With r2SCAN+U, we obtain for Ba2Cu2SbO6 [C2/m, monoclinic] a net magnetic moment μ of 0.09 μB/atom. Calculations on Ba5Pd2O9 [P321, trigonal] with DFT-r2SCAN yield a cell volume per atom of 16.5 A^3/atom.